DFT results

According to r2SCAN+D3(BJ), InGa2Al3P6 in P31m has a lowest optical phonon frequency at Γ (imaginary shown as negative) of 87.81 cm^-1.
At the SevenNet-0 (machine-learned potential) level, NbTaAsP in Imm2, orthorhombic (-2.4% biaxial strain in the (010) plane) shows a cell volume per atom of 17 Å^3/atom.